First-principles data

## (100) ordered Cd0.2Zn0.8Se surface [I-4m2, No. 119], t_film = 6.2 Å
DFT-LDA results
E_vac − E_CBM: 4.14 eV

## NiCu2 intermetallic [Fm-3m, No. 225], (111) face, t_film = 19.0 Å
GGA-PBE results
γ_surf: 1.03 J/m2

## TaVC2 [R-3m]
GGA-PBEsol results
formation energy: -0.58 eV per atom

## BaSrZrSnO6 [Pmmm, No. 47]
r²SCAN results
CBM effective mass: 0.40 m₀

## (100) orthorhombic NiSi surface [Pnma, No. 62], t_film = 10.3 Å
optB88-vdW results
density of states within about 0.2 eV of the Fermi energy: 0.409 states/eV per atom

## (0001) t-Te surface, t_film = 11.9 Å
SevenNet-l3i5 (machine-learned potential) results
γ_surf: 0.22 J/m2

## AgP2BiSe6, neutral Bi-on-Se antisite (3-fold site) in a sheet, 30-atom cell, from the pure elements
GGA-PBE results
defect formation energy: 1.11 eV

## (11-20) CdBeSeTe surface [P3m1, No. 156], t_film = 6.2 Å
GGA-PBE results
γ_surf: 0.24 J/m2

## indium sulfide (InS) [P-6m2, No. 187], freestanding sheet, 4-layer slab
PBE+D3(BJ) results
cleavage energy Ecl: 0.30 J/m2

## BiSbTe3 [P21/m], sheet, 1 layer
PET-OMat-S+D3(BJ) (machine-learned potential) results
cleavage energy Ecl: 0.39 J/m2

## ordered In0.4Ga0.6As [Imm2, No. 44]
MACE-MPA-0 (machine-learned potential) results
formation energy: -0.29 eV per atom

## Na2In3Sn2Pb [Pmmm]
PET-OMat-S (machine-learned potential) results
shear modulus (VRH average): 13.21 GPa
polycrystalline Young's modulus (Hill): 34.93 GPa
maximum zone-centre phonon frequency ω_max of the modelled cell: 158.7 cm^-1
enthalpy of mixing ΔH_mix from the Pmmm end members Na2In3Pb3 and Na2In3Sn3: -1.546 meV per atom

## WMoSe4 [Pmmn], sheet, 1 layer
HSE06@PBE results
E_vac − E_VBM: 5.32 eV

## hafnium tin selenide (HfSn2Se6) [C2/m, No. 12], freestanding sheet, 1 ML
PET-OMat-S+D3(BJ) (machine-learned potential) results
cleavage energy Ecl: 0.36 J/m2

## NiFe intermetallic [P4/nmm, No. 129], (100) face, t_film = 5.0 Å
GGA-PBE results
net magnetization: 1.73 μ_B/atom

## cobalt zirconium silicide (Co2ZrSi2) [I4/mmm, No. 139], (100) face, t_film = 3.7 Å
GGA-PBE results
density of states within about 0.2 eV of the Fermi energy: 0.897 states/eV per atom